DFT results

PW91 gives a neutral vacancy on the Al sublattice in trigonal Al2GaLa3O9 in #164 (45-atom cell) (remark: doubtful: the moment doesn't fit the electron count, so bands are partly filled on this k-mesh) a cell spin magnetic moment of 1.896 μB and a largest local magnetic moment (spin contribution) of 0.284 μB.
DFT (PBE) predicts that N-site C (next to 3 Ge and 1 Si) in rhombohedral ordered Ge1.5Si1.5N4 in #166 (1 in 16) (remark: doubtful) has a cell spin magnetic moment of 0.119 μB and a largest local magnetic moment (spin contribution) of 0.033 μB.
DFT (PBEsol) predicts that a neutral N vacancy (site 1 of 4) in AlB5N6 in R3 (48-atom cell) has a cell spin magnetic moment of 1 μB and a largest local magnetic moment (spin contribution) of 0.318 μB.
DFT (PBEsol) predicts that Cd-site In in trigonal ordered Cd0.5Mg0.5S0.5Se0.5 in #156 (1 in 9) (remark: doubtful) has a cell spin magnetic moment of 0.059 μB and a largest local magnetic moment (spin contribution) of 0.010 μB.
DFT (LDA) predicts that a neutral vacancy on the P sublattice in rhombohedral B2NP in #160 (52-atom cell) (remark: doubtful) has a cell spin magnetic moment of 1 μB.
LAK predicts that a neutral vacancy on the Ta sublattice (site 2 of 2) in monoclinic ordered K0.5Li0.5TaO3 in #5 (30-atom cell) (remark: doubtful: the moment doesn't fit the electron count, so bands are partly filled on this k-mesh) has a cell spin magnetic moment of 1.987 μB and a largest local magnetic moment (spin contribution) of 0.580 μB.
PBE+D3 gives a neutral vacancy on the Si sublattice (site 1 of 2) in monoclinic GeN4Si2 in #11 (28-atom cell) a cell spin magnetic moment of 3.999 μB and a largest local magnetic moment (spin contribution) of 0.363 μB.
hybrid DFT (HSE06) gives neutral Ta on the Mg site in tetragonal MgNbO6Ta in #113 (36-atom cell) (remark: doubtful) a cell spin magnetic moment of 3 μB.
DFT (LDA) predicts that Nb-site Zr in trigonal LiNbO3 (1 in 8) (remark: doubtful) has a cell spin magnetic moment of 1 μB and a largest local magnetic moment (spin contribution) of 0.097 μB.
DFT (LDA) gives a neutral vacancy on the N sublattice in tetragonal CoLiN2Sr2 in #136 (24-atom cell) a cell spin magnetic moment of 7 μB and a largest local magnetic moment (spin contribution) of 1.475 μB.
DFT (LDA) predicts that a neutral vacancy on the Sc sublattice (site 2 of 2) in orthorhombic ordered Sc0.75In0.25N in #47 (32-atom cell) (remark: doubtful: the moment doesn't fit the electron count, so bands are partly filled on this k-mesh) has a cell spin magnetic moment of 0.515 μB and a largest local magnetic moment (spin contribution) of 0.048 μB.
r2SCAN+rVV10 predicts that Ga-site Pb in tetragonal Ga2S2Te in #109 (1 in 12) has a cell spin magnetic moment of 1 μB and a largest local magnetic moment (spin contribution) of 0.205 μB.
DFT (PBE) predicts that a neutral As vacancy (next to 1 Ga and 3 In) in InGaAs2 in R3m (32-atom cell) (remark: doubtful) has a cell spin magnetic moment of 0.264 μB and a largest local magnetic moment (spin contribution) of 0.015 μB.
revPBE gives a neutral vacancy on the N sublattice (site 2 of 2) in orthorhombic Al2GaN3 in #71 (30-atom cell) a cell spin magnetic moment of 0.918 μB and a largest local magnetic moment (spin contribution) of 0.170 μB.
r2SCAN+rVV10 gives As substituting for Se (site 1 of 2) in MoSSe in P-6m2 (1 in 12) (remark: doubtful) a cell spin magnetic moment of 0.285 μB and a largest local magnetic moment (spin contribution) of 0.055 μB.
DFT (r2SCAN) gives Sc-site Ti in tetragonal MgS4Sc2 in #141 (1 in 8) a cell spin magnetic moment of 0.996 μB and a largest local magnetic moment (spin contribution) of 0.824 μB.
DFT (r2SCAN) gives a neutral Al vacancy in alpha-Al2O3 in R-3c (40-atom cell) a cell spin magnetic moment of 3 μB and a largest local magnetic moment (spin contribution) of 0.449 μB.
DFT (PBE) predicts that Fe-site Ti (site 1 of 2) in rhombohedral AlBiFe2O6 in #146 (1 in 8) (remark: doubtful: the moment doesn't fit the electron count, so bands are partly filled on this k-mesh) has a cell spin magnetic moment of 5.001 μB and a largest local magnetic moment (spin contribution) of 3.742 μB.
DFT (PBEsol) predicts that O-site Cl (site 1 of 2) in rhombohedral Bi2FeO6Sc in #146 (4.17% Cl) (remark: not the ground state) has a cell spin magnetic moment of 19 μB and a largest local magnetic moment (spin contribution) of 3.487 μB.
DFT (r2SCAN) gives Ge substituting for Ga (site 3 of 4) in Ga4Se3S in P3m1 (under -2.4% of biaxial strain in the (0001) plane, 1 in 16) (remark: doubtful: the moment doesn't fit the electron count, so bands are partly filled on this k-mesh) a cell spin magnetic moment of 0.562 μB and a largest local magnetic moment (spin contribution) of 0.094 μB.
DFT (PBEsol) predicts that Al-site Zn (site 4 of 5) in monoclinic Al10CuLiO16 in #10 (1 in 10) has a cell spin magnetic moment of 1 μB and a largest local magnetic moment (spin contribution) of 0.614 μB.
DFT (r2SCAN) gives a neutral interstitial Li atom in tetragonal N8SiTi5 in #82 (28-atom cell) (remark: doubtful) a cell spin magnetic moment of 0.185 μB and a largest local magnetic moment (spin contribution) of 0.025 μB.
hybrid DFT (HSE06) gives Sn substituting for Sb in a sheet of BiSbTe3 (1 in 4) (remark: doubtful: a missing or small moment may come from starting with too little spin, or none) a cell spin magnetic moment of 0.000 μB and a largest local magnetic moment (spin contribution) of 0.000 μB.
PBE+D3(BJ) gives a neutral vacancy on the W sublattice (site 1 of 2) in monoclinic MoS6W2 in #8 (27-atom cell) (remark: doubtful: the moment doesn't fit the electron count, so bands are partly filled on this k-mesh) a cell spin magnetic moment of 0.641 μB and a largest local magnetic moment (spin contribution) of 0.119 μB.
DFT (PBE) predicts that a neutral vacancy on the P sublattice (site 2 of 2) in orthorhombic B4NP3 in #25 (32-atom cell) (remark: doubtful) has a cell spin magnetic moment of 1 μB.
DFT (PBE) gives a neutral In interstitial in ScInSi2O7 in C2 (33-atom cell) a cell spin magnetic moment of 1 μB and a largest local magnetic moment (spin contribution) of 0.170 μB.
WC predicts that a neutral vacancy on the Bi sublattice (site 2 of 2) in rhombohedral Bi2O6PbZr in #146 (30-atom cell) (remark: doubtful) has a cell spin magnetic moment of 0.001 μB and a largest local magnetic moment (spin contribution) of 0.000 μB.
DFT (PBEsol) gives P substituting for S (next to 3 Mg and 1 Zn) in Mg2CdZnS4 in Pm (1 in 16) (remark: doubtful) a cell spin magnetic moment of 1 μB.
LAK gives a neutral As interstitial in monoclinic ordered AlSb0.25P0.25As0.5 in #6 (32-atom cell) (remark: doubtful) a cell spin magnetic moment of 1 μB.
BLYP predicts that a neutral vacancy on the Br sublattice in hexagonal AsBrCsLu in #187 (32-atom cell) (remark: doubtful: the moment doesn't fit the electron count, so bands are partly filled on this k-mesh) has a cell spin magnetic moment of 0.556 μB and a largest local magnetic moment (spin contribution) of 0.077 μB.
rSCAN gives a neutral P vacancy (next to 3 Ga and 1 P) in GaAlP2 in R3m (28-atom cell) (remark: doubtful) a cell spin magnetic moment of 0.476 μB and a largest local magnetic moment (spin contribution) of 0.029 μB.
DFT (PBEsol) gives As-site Ge in trigonal Al3AsP2 in #156 (1 in 4) (remark: doubtful: the moment doesn't fit the electron count, so bands are partly filled on this k-mesh) a cell spin magnetic moment of 0.541 μB and a largest local magnetic moment (spin contribution) of 0.121 μB.